Relaxed structures from a DFT study of a free-standing (001) film of 6 cation layers cut from polar orthorhombic (Pca21) Hf0.5Zr0.5O2; polar axis c, Hf and Zr in alternate planes, with 2 NH3 taken up on each face per 26 Å² cell, faces named by its polarization as cut

They can include metastable forms, forms that only their symmetry keeps from distorting, and reference structures, such as a clean host or a free molecule. Many lattices were held, and may come from another functional. Learned potentials proposed many of the starting structures, and made any amorphous part.

A film (12 H, 6 Hf, 4 N, 24 O and 6 Zr atoms), relaxed in r2SCAN+rVV10:
52
Lattice="5.0381 0 0 -0.0016 5.2489 0 0 0 31.8" pbc="T T F"
H 1.741 0.373 7.047
H 3.38 3.068 6.975
H 1.612 1.997 7.326
H 3.47 4.606 7.378
N 1.985 1.124 7.681
N 3.027 3.734 7.655
H 3.009 1.207 7.779
H 1.493 3.879 8.156
O 4.522 1.512 8.702
O 0.649 4.125 8.686
Zr 4.003 3.282 9.598
Hf 0.996 0.724 9.72
O 2.466 2.015 10.503
O 2.565 4.65 10.529
O 0.035 2.069 11.13
O 4.984 4.709 11.054
Hf 3.564 0.76 11.945
Zr 1.464 3.402 11.947
O 2.97 2.511 12.974
O 2.064 5.154 13.004
O 4.58 0.68 13.724
O 0.456 3.321 13.749
Zr 3.966 2.452 14.771
Hf 1.041 5.075 14.785
O 2.468 1.106 15.672
O 2.535 3.752 15.671
O 0.013 1.212 16.182
O 4.989 3.856 16.196
Zr 1.446 2.508 17.081
Hf 3.564 5.135 17.084
O 2.944 1.617 18.129
O 2.106 4.231 18.156
O 4.625 5.095 18.839
O 0.423 2.463 18.869
Zr 3.962 1.579 19.917
Hf 1.037 4.185 19.914
O 2.475 0.216 20.752
O 2.523 2.869 20.876
O 5.036 0.323 21.316
O 5.004 2.973 21.345
Zr 1.466 1.555 22.227
Hf 3.567 4.267 22.22
O 2.739 0.538 23.287
N 2.26 3.145 23.547
H 1.541 3.788 23.883
O 4.807 4.201 23.9
H 4.217 1.178 24
N 0.115 1.572 24.138
H 0.032 2.562 24.391
H 2.671 2.696 24.355
H 4.265 4.562 24.605
H 0.621 1.03 24.825

A film (12 H, 6 Hf, 4 N, 24 O and 6 Zr atoms), relaxed in r2SCAN+rVV10:
52
Lattice="5.0381 0 0 -0.0016 5.2489 0 0 0 31.8" pbc="T T F"
H 3.364 3.09 7.022
H 1.722 0.394 7.095
H 1.594 2.018 7.371
H 3.453 4.628 7.425
N 1.967 1.146 7.727
N 3.011 3.756 7.702
H 2.991 1.229 7.824
H 1.474 3.902 8.203
O 0.632 4.148 8.735
O 4.505 1.535 8.75
Zr 3.985 3.304 9.646
Hf 0.98 0.747 9.768
O 2.449 2.038 10.553
O 2.548 4.673 10.579
O 4.969 4.732 11.103
O 0.019 2.092 11.178
Hf 3.549 0.783 11.994
Zr 1.448 3.425 11.999
O 2.951 2.529 13.027
O 2.055 5.171 13.058
O 4.571 0.704 13.772
O 0.437 3.345 13.798
Zr 3.952 2.47 14.823
Hf 1.027 5.094 14.836
O 2.455 1.125 15.721
O 2.52 3.77 15.727
O -0.001 1.23 16.237
O 4.975 3.874 16.244
Zr 1.432 2.528 17.141
Hf 3.548 5.151 17.13
O 2.919 1.619 18.184
O 2.089 4.261 18.213
O 0.394 2.498 18.913
O 4.609 5.105 18.894
Zr 3.961 1.574 19.963
Hf 1.034 4.213 19.975
O 2.518 2.876 20.8
O 2.46 0.239 20.93
O 5.019 0.334 21.396
O 4.998 2.97 21.377
Hf 3.54 4.199 22.247
Zr 1.438 1.652 22.307
O 2.317 3.135 23.348
N 2.771 0.487 23.604
H 3.468 1.143 23.958
O 0.225 1.56 24.023
H 0.803 3.786 23.992
N 4.901 4.177 24.11
H 2.372 0.008 24.401
H 4.984 5.157 24.4
H 0.778 1.905 24.729
H 4.39 3.615 24.778

A film (12 H, 6 Hf, 4 N, 24 O and 6 Zr atoms), relaxed in r2SCAN+rVV10:
52
Lattice="5.0381 0 0 -0.0016 5.2489 0 0 0 31.9" pbc="T T F"
H 3.384 3.088 6.99
H 1.747 0.392 7.056
H 1.615 2.015 7.333
H 3.474 4.626 7.393
N 1.99 1.144 7.689
N 3.03 3.754 7.67
H 3.013 1.228 7.787
H 1.497 3.9 8.168
O 4.527 1.535 8.712
O 0.652 4.147 8.698
Zr 4.007 3.303 9.613
Hf 1 0.746 9.73
O 2.47 2.036 10.516
O 2.569 4.672 10.543
O 0.039 2.091 11.142
O 4.989 4.733 11.066
Hf 3.568 0.782 11.957
Zr 1.468 3.425 11.962
O 2.967 2.526 12.99
O 2.076 5.168 13.023
O 4.59 0.706 13.734
O 0.452 3.347 13.758
Zr 3.968 2.469 14.786
Hf 1.043 5.094 14.798
O 2.469 1.124 15.683
O 2.533 3.767 15.695
O 0.011 1.231 16.201
O 4.991 3.874 16.203
Zr 1.443 2.528 17.105
Hf 3.562 5.147 17.092
O 2.908 1.596 18.155
O 2.122 4.243 18.19
O 4.646 5.116 18.837
O 0.389 2.516 18.874
Zr 3.971 1.571 19.919
Hf 1.052 4.211 19.944
O 2.531 2.868 20.77
O 2.489 0.233 20.929
O 5.034 0.337 21.316
O 5.017 2.953 21.357
Zr 1.461 1.641 22.22
Hf 3.598 4.205 22.296
O 2.375 3.035 23.323
N 2.585 0.394 23.657
H 0.773 3.863 23.7
O 4.932 4.253 23.832
H 3.052 1.082 24.228
N 0.197 1.637 24.24
H 4.464 2.293 24.332
H 2.158 4.99 24.303
H 4.991 0.648 24.397
H 0.896 1.935 24.91

A film (12 H, 6 Hf, 4 N, 24 O and 6 Zr atoms), relaxed in r2SCAN+rVV10:
52
Lattice="5.0381 0 0 -0.0016 5.2489 0 0 0 32.2" pbc="T T F"
H 3.403 3.61 6.99
H 1.598 1.005 7.076
H 3.625 5.073 7.718
H 1.438 2.458 7.828
N 3.128 4.187 7.773
H 2.108 4.309 7.844
N 1.91 1.556 7.863
H 2.935 1.651 7.914
O 4.49 1.701 8.836
O 0.56 4.332 8.837
Zr 4.078 3.459 9.819
Hf 0.963 0.832 9.864
O 2.446 2.136 10.684
O 2.574 4.784 10.676
O 0.021 2.221 11.281
O 4.999 4.863 11.283
Hf 3.551 0.908 12.115
Zr 1.483 3.53 12.12
O 2.083 0.031 13.177
O 2.977 2.651 13.153
O 4.594 0.831 13.893
O 0.465 3.46 13.919
Zr 3.981 2.594 14.949
Hf 1.046 5.217 14.952
O 2.476 1.25 15.835
O 2.545 3.896 15.841
O 0.026 1.355 16.359
O 4.995 4.001 16.365
Hf 3.566 0.035 17.248
Zr 1.462 2.657 17.251
O 2.985 1.791 18.28
O 2.074 4.419 18.308
O 0.456 2.601 19.045
O 4.599 5.22 19.024
Zr 4.001 1.721 20.08
Hf 1.03 4.343 20.085
O 2.481 0.389 20.918
O 2.539 3.03 20.919
O 0.056 0.467 21.524
O 4.964 3.116 21.516
Hf 3.48 4.419 22.336
Zr 1.559 1.793 22.381
O 3.079 0.919 23.363
O 1.968 3.551 23.363
H 0.415 3.599 24.285
N 4.427 3.693 24.336
H 4.628 0.941 24.357
N 0.609 1.063 24.427
H 3.957 2.79 24.369
H 1.108 0.178 24.481
H 4.115 4.243 25.125
H 0.885 1.64 25.21
